Computed values

When the neutral Sb self-interstitial in orthorhombic AlSb (Cmc2_1) (under +0.5% of biaxial strain in the (11-20) plane, 32-atom cell, Al-rich) is calculated with PBEsol, the defect formation energy is 2.61 eV.
We ran optB86b-vdW on hexagonal SbNbS4 (P-6m2) and found that its density of states within about 0.4 eV of the Fermi level is 0.594 states/eV per atom.
When the (11-20) surface of Zn5S3Se2 (R3m) (7.7 Å film) is calculated with PBE+D3 (remark: doubtful: it includes the strain energy of another functional's geometry), the surface energy is 0.65 J/m2.
We ran PBE on a neutral Si vacancy (site 2 of 4) in SnSi4C5 (R3m) (40-atom cell, from the pure elements) (remark: doubtful: it includes the strain energy of another functional's geometry) and found that its defect formation energy is 6.71 eV.
We ran LDA on monoclinic TaHfS2Te2 (P2/m) (remark: doubtful: it includes the strain energy of another functional's geometry) and found that its energy of formation is -1.00 eV/atom.
When a B2 ZnCu(110) slab (6.3 Å film) is calculated with LDA (remark: doubtful: it includes the strain energy of another functional's geometry), the surface energy is 1.90 J/m2.
We ran PBE on HfGe2SiO8 (P2/m) and found that its calculated band gap is 2.01 eV.
We ran rev-vdW-DF2 on a tetragonal SnSiC2(110) slab (I-42d) (6.7 Å film) and found that its electron affinity is 4.78 eV.